DFT results

a free-standing (001) film of 6 cation layers cut from monoclinic (P21/c) HfO2, 2×1 cell, bare, doped with 2 In for Hf and 1 O vacancy per 53 Å² cell, dopants in the outermost cation layer | PBEsol on r2SCAN+rVV10 geometries (remark: the same calculation in r2SCAN+rVV10 missed its lab check) | In segregation energy relative to the film centre, negative when favourable -1.021 eV per In
a free-standing (001) film of 6 cation layers cut from monoclinic (P21/c) ZrO2, 2×1 cell, bare, doped with 2 In for Zr and 1 O vacancy per 54 Å² cell, dopants in the second cation layer | one-shot HSE06 on r2SCAN+rVV10 orbitals and geometries (remark: the same calculation in r2SCAN+rVV10 missed its lab check; the doped film is only metastable with the dopants in the middle) | In segregation energy relative to the film centre, negative when favourable -0.390 eV per In
isolated slab with 6 metal-atom layers built from bulk P21/c Hf0.5Zr0.5O2 in the (-111) orientation, alternating Hf/Zr cation planes, unpassivated, 2 In_Hf + 1 V_O per 44 Å² surface cell, dopants in the top cation layer | r2SCAN+rVV10 (remark: this method missed its lab check) | In segregation energy relative to the film centre, negative when favourable -0.956 eV per In